Computed values

r²SCAN+rVV10 gives an YScO₃(110) [Pnma]/La₂Pd₂O₅(110) [P4₂/m] stack a work of separation of 1.95 J/m², a shortest distance across of 2.21 Å and an interface dipole of 0.46 eV. r²SCAN with HSE06 band edges gives the Hf₅Si₃/Si(111) interface, with interfacial Sb (remark: this method failed its lab check) an electron barrier of 0.44 eV and a hole barrier of 0.68 eV. HSE06 with spin–orbit coupling gives an In₀.₁₈₇₅Al₀.₆₂₅Ga₀.₁₈₇₅As₀.₅P₀.₅/Ge heterostructure on Ge(110) (remark: this method failed a lab check: barrier for electrons) an electron barrier from the first layer into the second of -0.082 eV. r²SCAN+rVV10 predicts that P6422 TaSi2(10-11) on P2/c InNbO4(010) has a shortest distance across of 1.70 Å and an interface dipole of 0.71 eV. r²SCAN+rVV10 predicts that Fm-3m InTe(111) on I41/amd BaCu2O2(100) has a shortest distance across of 2.14 Å and an interface dipole of 0.88 eV. r²SCAN predicts that the NbAl₃/6H-SiC(0001̄) interface has an interface energy of 1.76 J/m². r²SCAN+rVV10 with HSE06 band edges gives a Ta₂AlC(0001) [P6₃/mmc]/SiC(111)B [F4̄3m] stack (remark: this method failed a lab check: a barrier's change between two metals on one substrate) an electron barrier of 0.22 eV and a hole barrier of 2.00 eV. r²SCAN+rVV10 with HSE06 band edges predicts that a ZrGe(001) [Pnma]/YF₃(101) [Pnma] stack (remark: this method failed a lab check: a barrier's change between two metals on one substrate) has an electron barrier of 2.80 eV and a hole barrier of 7.51 eV.